Calculated properties

* rhombohedral FePt7N16 (iron platinum nitride) in R-3: DFT-r2SCAN rigidity modulus 193 GPa, Young's modulus E 478 GPa
* Rb2NpO4 in I4/mmm: r2SCAN+U rigidity modulus 26 GPa, Young's modulus E 69 GPa
* monoclinic Ga2S3 in Cc: DFT-r2SCAN rigidity modulus 26 GPa, Young's modulus E 65 GPa
* cubic Mg4TeSe3 in P-43m: r2SCAN+rVV10 rigidity modulus 16 GPa, Young's modulus E 43 GPa
* orthorhombic intermetallic YIrCu in Pnma: r2SCAN+rVV10 rigidity modulus 40 GPa, Young's modulus E 109 GPa
* monoclinic SeOF2 in P21: r2SCAN+rVV10 rigidity modulus 11 GPa, Young's modulus E 28 GPa
* tetragonal Hg4CdTe4Se in I-4: r2SCAN+rVV10 rigidity modulus 13 GPa, Young's modulus E 36 GPa
* monoclinic In3Mo15S19 (indium molybdenum sulfide) in P21/m: DFT-r2SCAN rigidity modulus 24 GPa, Young's modulus E 63 GPa
* tetragonal LaMnFeGe2 (lanthanum manganese iron germanide) in I-4m2: DFT-r2SCAN rigidity modulus 59 GPa, Young's modulus E 144 GPa
* hexagonal Zn2TaN3 (zinc tantalum nitride) in P63mc: DFT-r2SCAN rigidity modulus 61 GPa, Young's modulus E 162 GPa
* rhombohedral La2MgNiO6 (lanthanum magnesium nickel oxide) in R-3: r2SCAN+U+rVV10 rigidity modulus 76 GPa, Young's modulus E 200 GPa
* Sr19Al9N9 in C2/m: r2SCAN+rVV10 rigidity modulus 19 GPa, Young's modulus E 48 GPa
* trigonal intermetallic CaMg2Bi2 in P-3m1: r2SCAN+rVV10 rigidity modulus 27 GPa, Young's modulus E 66 GPa
* La3AsS3 in P213: DFT-r2SCAN rigidity modulus 39 GPa, Young's modulus E 99 GPa
* monoclinic Hf15AgGe16 (hafnium silver germanide) in Cm: DFT-r2SCAN rigidity modulus 58 GPa, Young's modulus E 151 GPa
* orthorhombic Sc2Se3 (scandium selenide) in Fddd: r2SCAN+rVV10 rigidity modulus 37 GPa, Young's modulus E 91 GPa